Calculated properties

| Formula | Symmetry | System | Theory | Remark | Result |
|---|---|---|---|---|---|
| Pd3PtCu4 | P4/mmm | P4/mmm order with 50% unlike pairs | DFT-PBEsol | - | density of states within about 0.4 eV of the Fermi level 1.145 states/eV per atom; energy relative to the Im-3m order 3.234 meV/atom |
| VRu3 | P63/mmc | +1.8% shear strain between [0001] and [11-20] | DFT-HSE06 | - | density of states within about 0.2 eV of the Fermi level 1.062 states/eV per atom |
| Ba2TcSe4 | No. 139 | +2.4% biaxial strain in the (100) plane | DFT-PBEsol | - | volume 27.9 Å³/atom |
| MgPb2Zn3Te6 | No. 156 | - | HSE12s | - | calculated smallest direct gap 1.858 eV |
| Sr4PbS5 | No. 139 | - | DFT-r2SCAN | - | lattice constant a 4.265 Å; lattice constant c 30.19 Å; density 4.341 g/cm³; mean distance to the nearest neighbour 3.008 Å |
| Fe2Ni3Cu | P4/mmm | - | DFT-PBEsol | - | density of states within about 0.2 eV of the Fermi level 0.746 states/eV per atom; spin polarisation near the Fermi level -39.53 %; largest spin moment on one atom 2.517 μB |
| In2GaAlP4 | R3m | -0.8% biaxial strain in the (0001) plane | PET-OMAD-S (machine-learned potential) | - | energy relative to the unstrained cell 1.378 meV/atom; mean in-plane stress, positive in tension -1.222 GPa |
| InGaS2Se | No. 36 | - | r2SCAN+D3(BJ) | - | formation energy -0.81 eV/atom |
| Pd2NiPtGe2 | No. 115 | - | MACE-MPA-0 (machine-learned potential) | - | shear modulus (Hill average) 33.60 GPa; Young's modulus (Hill average) 94.35 GPa; elastic constant C11 184.5 GPa; elastic constant C12 158.1 GPa; elastic constant C13 132.5 GPa; elastic constant C33 270.3 GPa |
| TiRh3B | No. 221 | - | DFT-r2SCAN | - | formation energy -0.56 eV/atom |
| In2AsSb | No. 129 | started as P4/nmm | SevenNet-0 (machine-learned potential) | - | volume 27.8 Å³/atom |
| Sn6Ge5Si | No. 156 | -2.4% biaxial strain in the (0001) plane | DFT-PBEsol | - | volume 27.4 Å³/atom |
| SrFeAl2 | Cmcm | - | DFT-r2SCAN | not the ground state | volume 22.0 Å³/atom |
| Sn2Cd3SeTe4 | No. 107 | - | DFT (LDA) | doubtful: it includes the strain energy of another functional's geometry | formation energy -0.27 eV/atom |
| Fe3Al2Si | No. 164 | +1% biaxial strain in the (0001) plane | r2SCAN+SOC | - | net magnetic moment 0.18 μB/atom |
| Fe4CoPdMn2 | No. 139 | - | PET-OMat-S (machine-learned potential) | - | shear modulus (Hill average) 81.00 GPa; Young's modulus (Hill average) 193.0 GPa; elastic constant C11 144.2 GPa; elastic constant C12 62.26 GPa; elastic constant C13 87.21 GPa; elastic constant C33 201.2 GPa |
| Mn3Cr5Fe3Si5 | No. 160 | +1.5% biaxial strain in the (0001) plane | r2SCAN+rVV10 | doubtful: the cells may be in different spin or electronic states, so their differences needn't come from the stated change | density of states within about 0.4 eV of the Fermi level 0.606 states/eV per atom |
| lanthanum yttrium oxide (LaYO3) | No. 148 | R-3 order with 56% unlike pairs | DFT-HSE06 | - | density 5.791 g/cm³; mean distance to the nearest neighbour 2.263 Å; lattice constant a 5.974 Å; lattice constant c 30.70 Å |
| HfTaAl | No. 194 | - | MACE-MPA-0 (machine-learned potential) | without LO-TO splitting | highest zone-center phonon frequency 324 cm-1 |
| Cu2ScInS4 | No. 17 | - | optPBE-vdW | - | mean electron effective mass 0.31 m_e |
| C24H16N2 | No. 14 | - | rVV10 | doubtful: the cell isn't fully relaxed | calculated smallest direct gap 1.684 eV |
| Nb2Co3Cu | No. 166 | - | DFT-r2SCAN | - | volume 12.7 Å³/atom |
| Cs2NaSbBr6 | Fm-3m | - | DD-RSH-CAM | - | calculated band gap 4.11 eV |
| LaScAl2O6 | No. 155 | - | DFT-PBEsol | - | density 5.436 g/cm³; mean distance to the nearest neighbour 1.958 Å; lattice constant a 5.247 Å; lattice constant c 12.83 Å; mean distance from the Sc site to its 3 nearest neighbours 2.097 Å |